First-principles data

| Crystal | System | Method | Remark | Log10 of the binding constant at 25 °C | Standard Gibbs energy of reaction at 25 °C [kJ/mol] |
|---|---|---|---|---|---|
| conversion of [Co(H₂O)₆]²⁺ to dissolved [Co(C₂H₆O₇P₂)(H₂O)₄] in water with uptake of one C₂H₆O₇P₂²⁻ and loss of 2 H₂O | ligand, in any protonation state: 1-hydroxyethane-1,1-diphosphonate | ωB97M-V/SMD//B3LYP-D4 with 12 explicit outer waters | this method missed its lab check; the method's mean absolute error on like measurements is 1.8 log units | 7.8 | -44.4 |